Computed values

DFT-PBEsol predicts that ordered ScIn0.5Ga0.5O3 (R3) (ε_biax = +2% in the (11-20) plane, all other strains zero) (remark: doubtful) has a hole effective mass mh* harmonically averaged over directions of 1.862 m0 and a strain energy of 10.86 meV/atom.

PBE+D3(BJ) gives ordered Mo0.75W0.25Se2 (Pmm2) (ε_biax = +1.5% in the (010) plane, all other strains zero) a hole effective mass mh* harmonically averaged over directions of 0.842 m0, a strain energy of 5.719 meV/atom and an avg. in-plane stress (+ = tension) of 3.234 GPa.

DFT-PBEsol predicts that Ba2PbZr3O9 (P4/mmm) (remark: doubtful) has a hole effective mass mh* harmonically averaged over directions of 1.627 m0.

DFT-PBEsol gives Cs2AgTaS4 (Fddd) a hole effective mass mh* harmonically averaged over directions of 1.591 m0.

DFT-PBEsol predicts that ordered Ge0.5Si0.5O2 (Cmmm) has a hole effective mass mh* harmonically averaged over directions of 1.276 m0.

DFT-PBEsol predicts that alpha-Ga2O3 (R-3c) (-2% uniaxial strain along [0001]) has a hole effective mass mh* harmonically averaged over directions of 1.469 m0, a strain energy of 3.591 meV/atom and an applied uniaxial stress (σ > 0 for tension) of -5.625 GPa.

SCC-DFTB (tight binding) predicts that open-framework silicon (Si24) (ε_[010] = -2.4%, uniaxial) has a hole effective mass mh* harmonically averaged over directions of 0.384 m0, a strain energy of 7.282 meV/atom and an applied uniaxial stress (σ > 0 for tension) of -4.417 GPa. Experiment gives unstrained Si (phase not stated) a hole mass of 0.16 m_e (lowest hole mass).

r2SCAN+D3(BJ) gives H2S (hydrogen sulfide) (P42nm) (remark: doubtful) a hole effective mass mh* harmonically averaged over directions of 1.324 m0.